First-principles data

Crystal  System  Functional  Remark  Molecular adsorption energy (negative if bound) [eV]
bare W(110)  bis(cyclopentadienyl)dimethylhafnium adsorbed on a full inhibitor layer of trimethoxy(propyl)silane (bound by Si(nPr)(OMe)3 → SiC5H13O2* + CH2O* + ½ H2; 2.0 per nm²), 1.48 nm² cell  r2SCAN+rVV10  not checked against measurements  -0.81
methylated amorphous SiO₂ with 2.8 Si-CH₃/nm² and 1.4 OH/nm² (model of SiOCH)  tricarbonyl(trimethylenemethane)ruthenium adsorbed on a full inhibitor layer of octylphosphonic acid (bound by OctPO3H2 + OH* → PC8H18O3* + H2O; 0.7 per nm²), supercell area of 1.45 nm²  ωB97M-V//r2SCAN+rVV10  not checked against measurements; one patch of a glass that a learned potential made; the slab may have a lower form  -0.70
amorphous Si₃N₄ with 4.3×10¹⁴ cm⁻² NH₂ and 4.3×10¹⁴ cm⁻² NH  2,2,6,6-tetramethyl-3,5-heptanedione (enol) adsorbed, supercell area of 2.33 nm²  HSE06-D3(BJ)//r2SCAN+rVV10  not checked against measurements; one patch of a glass that a learned potential made; the slab has a lower form  -0.88
Ru (0001), bare  isopropoxodimethylaluminium adsorbed on a full inhibitor layer of (dimethylamino)trimethylsilane (bound by SiMe3(NMe2) → SiC5H14N* + ½ H2; 1.9 per nm²), supercell area of 1.57 nm²  rev-vdW-DF2//r2SCAN+rVV10  not checked against measurements; the inhibitors move aside, over an unknown barrier  -0.83
Cu (111), bare  HfCl4 adsorbed on a full inhibitor layer of butanethiol (bound by BuSH → C4H9S* + ½ H2; 6.1 per nm²), supercell area of 1.48 nm²  r2SCAN+rVV10  not checked against measurements  -0.30
non-crystalline Al₂O₃ with 7.2 surface OH groups per square nanometer  Mo(CO)6 adsorbed on a full inhibitor layer of isopropanol (bound by iPrOH + OH* → C3H7O* + H2O; 3.6 per nm²), less one molecule per cell,, supercell area of 1.11 nm²  HSE06-D3(BJ)//r2SCAN+rVV10  not checked against measurements; one patch of a glass that a learned potential made; the slab has a lower form  -0.69